Zr$_3$NiAl$_2$N in Fd$\bar{3}$m, No. 227; r2SCAN; electron occupation of the 4d subshell per zirconium atom: 2.9; band center ε_4d − E$_F$ of occupied Zr states: -2.27 eV; electron occupation of the 3d subshell per nickel atom: 8.8; band center ε_3d − E$_F$ of occupied Ni states: -2.12 eV; electron occupation of the 3p subshell per aluminum atom: 2.5; band center ε_3p − E$_F$ of occupied Al states: -2.92 eV
Y6Pd5Sn in Cmmm; r2SCAN; hyperbolic bandwidth: 0.00 eV; interband ε$_2$ averaged over 800–2500 nm: 31
Hf$_2$Cr$_2$C$_3$ in C2/m, No. 12; r2SCAN; elastic constant C$_{11}$: 397 GPa; elastic constant C$_{12}$: 125 GPa; elastic constant C$_{13}$: 120 GPa; elastic constant C$_{22}$: 374 GPa; elastic constant C$_{23}$: 42.1 GPa; elastic constant C$_{33}$: 384 GPa
AlRuIrO$_6$ in P$\bar{3}$1c, No. 163; r2SCAN; elastic constant C$_{11}$: 446 GPa; elastic constant C$_{12}$: 189 GPa; elastic constant C$_{13}$: 187 GPa; elastic constant C$_{33}$: 298 GPa; elastic constant C$_{44}$: 183 GPa; elastic constant C$_{15}$: 1.3 GPa